Simulation summary

With DFT-HSE06, we obtain for PbB4O7 [Pmn21] a calculated minimum direct band gap of 6.29 eV, a calculated band gap with SOC of 5.06 eV, a crystallographic density D$_{x}$ of 5.86 g cm⁻³ and an E$_{hull}$ (compound itself excluded from the hull) of -35 meV per atom. Experimentally, it has a density of 5.85 g/cm³.

Calculations on ordered Ga$_{0.2}$Al$_{0.8}$Sb [R3m] with DFT-HSE06 yield a calculated minimum direct band gap of 1.37 eV. Experiment gives Ga0.2Al0.8Sb (alloy, F-43m) a band gap of 1.49 eV (300 K, cast ingot, p-type 8.6e17 to 2.8e18 cm-3, optical).

With DFT-r2SCAN, we obtain for Na3Cu2GaO6 [C2/m] a calculated minimum direct band gap of 1.12 eV.

With DFT-HSE06, we obtain for SnZnCs$_{2}$Te$_{4}$ [I$\bar{4}$2m] a calculated minimum direct band gap of 2.17 eV, a calculated band gap with SOC of 1.42 eV, a crystallographic density D$_{x}$ of 5.03 g cm⁻³ and an E$_{hull}$ (compound itself excluded from the hull) of 23 meV per atom.